## β-Si3N4(0001) at 6.0 Si-H/nm² plus 6.0 NH/nm², etch step (*N)2(*NH)SiH + HCl(g) → (*N)(*NH)SiHCl + *NH (HCl breaking the Si-N back bond (to *N)), lateral cell size: 1.50 nm²
HSE06-D3(BJ)//r2SCAN+rVV10 with a CCSD(T) cluster correction results
remark: r2SCAN+rVV10 missed its lab check on barriers
barrier height ΔE‡ above the adsorbed pre-reaction complex: 1.34 eV
saddle-point energy relative to the separated-reactant asymptote: 1.06 eV
back-reaction barrier: 0.08 eV